CsZn4Ga3Al2Te3Se9(1-10) slab [P1] by r²SCAN+rVV10 => surface energy 0.50 J/m²
Tl3CdBr2Cl3(20-1) slab [C2/m] by r²SCAN+rVV10 => surface energy 0.32 J/m²
BaSi2O5 (barium disilicate) [P3121], (10-10) facet by r²SCAN => surface energy 0.62 J/m²
Re2P(013) slab [Pnma] by r²SCAN => surface energy 2.52 J/m²
ordered NiGe0.75Si0.25(102) slab [P21/m], without spin polarization by r²SCAN => surface energy 1.62 J/m²
Sc2CO [P-6m2], (10-10) surface by r²SCAN => surface energy 1.39 J/m²
W31N48(10-11) slab [P-31m] by r²SCAN+rVV10 => surface energy 2.40 J/m²
Hf2TiSn2C2 [R-3m], (0001) surface by r²SCAN => surface energy 0.48 J/m²